DFT results

Compound	Symmetry	Method	Remark	Result
Bi2In2Se5	P-3m1	r²SCAN+rVV10	has imaginary modes; may be too low, without LO-TO splitting	maximum phonon frequency 174 1/cm
Ba5P8	C2/m	r²SCAN+rVV10	has imaginary modes	maximum phonon frequency 452 1/cm; frequency of the highest longitudinal optical (LO) mode at the Γ point 452 1/cm
Mg3P2	P42/nmc	r²SCAN	-	maximum phonon frequency 418 1/cm; frequency of the highest longitudinal optical (LO) mode at the Γ point 418 1/cm; phonon band center 244 1/cm; Debye temperature from the mean phonon frequency 469 K; widest gap in the phonon density of states 0 1/cm; zero-point energy 45.5 meV/atom
Y₂(CN₂)₃	R3̄c, rhombohedral	r²SCAN	-	maximum phonon frequency 2257 1/cm; phonon band center 581 1/cm; Debye temperature from the mean phonon frequency 1114 K; widest gap in the phonon density of states 696 1/cm; zero-point energy 108.0 meV/atom; cv at 298 K 0.603 J g⁻¹ K⁻¹